Calculated properties

Formula; Space group; Case; Theory; Remark; Result; experiment
SbNbO4; No. 36; -; GGA-PBEsol; -; ΔH_f -2.12 eV per atom; -
Ba5Sb2OS; No. 123; -; HSE06 hybrid DFT; -; atomic volume 36.4 A^3/atom; -
PbSnCdSe3; I4mm; -; r2SCAN+SOC; -; N(E) within ~0.2 eV of E_F 0.052 states/eV per atom; -
RhPt8; No. 139; -; SCAN+rVV10; -; N(E) within ~0.2 eV of E_F 1.739 states/eV per atom; -
Pb5Sn3; No. 123; -; r2SCAN meta-GGA; -; ΔH_f 0.09 eV per atom; -
UAgSn; No. 194; -; DFT-LDA; doubtful: it includes the strain energy of another functional's geometry; ΔH_f 0.08 eV per atom; -
SnCl2F; No. 139; using the PbCl2F cell parameters; B1WC; -; calculated band gap 2.70 eV; -
ScAlSi2; P-3m1; -; r2SCAN meta-GGA; -; ΔH_f -0.37 eV per atom; -
VAu; No. 221; -; WC; -; "avg. Fermi velocity v_F 4.090 10⁵ m/s; spin polarization near the Fermi level 22.00 %; maximum spin magnetic moment on a single atom 1.871 μB"; -
Hf3FeCo2; No. 164; -; GGA-PBEsol; -; atomic volume 15.0 A^3/atom; -
B2 IrAl; No. 221; -; GW (G0W0@PBE); -; N(E) within ~0.2 eV of E_F 0.241 states/eV per atom; -
Ru4CuAl3; No. 166; -; SevenNet-l3i5 (machine-learned potential); -; K_0 210 GPa; -
Al2Ti2O7; No. 15; under 3 GPa; TM; -; electron effective mass 2.29 m_e; -
Sc3Ni2Cu; No. 164; -2.4% (0001) biaxial strain; HSE06 hybrid DFT; -; atomic volume 15.9 A^3/atom; -
Mg3ZnAl2P2N8; No. 1; -; HSE06 hybrid DFT; -; calculated minimum direct band gap 4.597 eV; -
C22H10Cl4N2; No. 2; under 4 GPa; r2SCAN+D3(BJ); -; "largest H–ligand distance in the first coordination shell 1.083 Å; dilatation ΔV/V -16.43 %"; -
Y2Fe2O5; No. 84; -; r2SCAN meta-GGA; "doubtful; without LO-TO splitting"; maximum zone-center phonon frequency (no LO-TO splitting) 876 cm^-1; -
CaCu; Pm-3m; -; GGA-PBEsol; -; calculated band gap 0.00 eV; -
Pd2CuSn; No. 123; under 6 GPa; optB88-vdW; -; lowest optical-branch frequency at the BZ center (negative for an imaginary mode) 89.12 cm^-1; -
InGaAlS3; No. 8; -; r2SCAN+D3(BJ); -; atomic volume 23.2 A^3/atom; -
MgCdZn4O6; No. 8; -; HSE06 hybrid DFT; -; "density 5.405 g/cm3; mean nearest-neighbour (NN) spacing 1.994 Å; length of lattice vector a 5.749 Å; lattice parameter b 9.959 Å; length of lattice vector c 5.304 Å; conventional unit-cell parameter β 90.06 °"; -
Y2OsPt3Si4; No. 115; +1.2% (001) biaxial strain; GGA-PBEsol; -; "N(E) within ~0.2 eV of E_F 0.315 states/eV per atom; total energy per atom referenced to zero strain 3.951 meV atom⁻¹; ⟨σ_∥⟩ (tension positive) 3.150 GPa"; -
zinc aluminate; No. 111; -; QSGW; -; calculated minimum direct band gap 7.331 eV; -
Ag9InSn2; P-6m2; -1.5% biaxial strain in the (0001) plane; r2SCAN meta-GGA; -; "length of lattice vector a 3.025 Å; length of lattice vector c 28.66 Å; density 9.670 g/cm3; mean nearest-neighbour (NN) spacing 2.908 Å; smallest first-neighbour distance of tin 3.025 Å; largest Sn–ligand distance in the first coordination shell 3.078 Å"; -
D022 niobium trialuminide; -; +1% (110) biaxial strain; HISS; -; atomic volume 15.9 A^3/atom; -
Mn3Sn2Se2; R-3m; spins alternating (0001) planes; GGA-PBEsol; -; "maximum spin magnetic moment on a single atom 1.940 μB; energy referenced to the solution from a ferromagnetic initial guess -6.26 meV per Mn atom"; -
BaLa2PbO6; No. 148; -; GGA-PBEsol; -; electron effective mass 0.61 m_e; -
CaZnC2O6; R-3; -; G0W0+BSE; -; "binding energy E_b of the lowest-energy direct exciton 2.465 eV; spectral position of the lowest-energy bright exciton 6.585 eV; n at 589 nm including e–h interaction 1.756"; refractive index = 1.75 (minrecordite, at 589 nm, in the basal plane)
In3Al4AsBi6; No. 160; -0.8% strain applied along the [0001] axis; r2SCAN meta-GGA; -; mean lateral strain ε_lat 0.181 %; -
strontium astatide; No. 164; -; rev-vdW-DF2; -; "directional harmonic mean hole mass ⟨1/m_h*⟩⁻¹ 0.514 m_e; Voigt–Reuss–Hill shear modulus 5.77 GPa; E_Hill 14.79 GPa; elastic stiffness c11 22.37 GPa; elastic stiffness c12 6.49 GPa"; -
Mg2Pt9Ir; P4/mmm; -; GGA-PBEsol; -; Θ_D (elastic) 308.2 K; -
LiYBr4; P2/m; -; rev-vdW-DF2; doubtful; directional harmonic mean hole mass ⟨1/m_h*⟩⁻¹ 1.125 m_e; -